Simulation summary

With HSE06, with r2SCAN's spin-orbit correction, we obtain for GeSi11C12 (Pm, no. 6) (wavelength: 193, thickness: 1000, diameter: 30, bias: 2, gap: HSE06, bands: semilocal) a computed band gap in the photodiode of 3.10 eV.
Calculations on Tl6PbBr8 (R-3, no. 148) with HSE06, with r2SCAN's spin-orbit correction yield a computed band gap in the photodiode of 3.14 eV.